{"formula": "CHCHCHCHC on Si-terminated C54-TiSi2(111)", "xc": "rev-vdW-DF2", "remark": "this method missed its lab check; the surface itself rearranges", "formation energy referenced to gas-phase CH4 and H2 [eV]": 5.62}